Task: estimate the vdW-DF3-opt1 result for HfZrRu2Sb2 (P-4m2) (+2.4% uniaxial strain along [110], other dimensions held).
Answer: calculated bandgap energy 0.0 eV